Compound, Symmetry, Functional, Result, observed
Sc8OsAg2, C2/m, DFT (r2SCAN), volumetric mass density 5.38 g/cc; formation energy ΔEcp relative to the most competing phases -12 meV per atom; E_coh per atom 4.43 eV per atom; electronic density of states at the Fermi level N(EF) 0.29 per eV per atom, -
chalcopyrite silver aluminum diselenide, -, DFT (r2SCAN), volumetric mass density 4.94 g/cc; formation energy ΔEcp relative to the most competing phases -49 meV per atom; E_coh per atom 3.62 eV per atom, "density = 5.07 g/cm³ (chalcopyrite, X-ray)"
Ba16MnHf7O32, P4/mmm, DFT (r2SCAN), volumetric mass density 7.24 g/cc; formation energy ΔEcp relative to the most competing phases 7 meV per atom; E_coh per atom 6.38 eV per atom, -
Ta2Al3C4, P63/mmc, DFT (r2SCAN), volumetric mass density 8.13 g/cc; E_coh per atom 6.70 eV per atom; electronic density of states at the Fermi level N(EF) 0.127 per eV per atom, -
manganese monoboride, Cmcm, DFT (r2SCAN), volumetric mass density 6.54 g/cc; formation energy ΔEcp relative to the most competing phases 11 meV per atom; E_coh per atom 5.17 eV per atom; electronic density of states at the Fermi level N(EF) 0.31 per eV per atom, MnB (Pnma): density = 6.2 g/cm³ (288 K)
Fe10GaAl5, I422, DFT (r2SCAN), volumetric mass density 6.27 g/cc; formation energy ΔEcp relative to the most competing phases 133 meV per atom; E_coh per atom 4.30 eV per atom; electronic density of states at the Fermi level N(EF) 0.45 per eV per atom, -
CaV2O4, I41/a, DFT (r2SCAN), volumetric mass density 4.28 g/cc; E_coh per atom 6.06 eV per atom, -
Ba2NiWO6, Fm-3m, r2SCAN+U, volumetric mass density 7.70 g/cc; formation energy ΔEcp relative to the most competing phases -31 meV per atom, -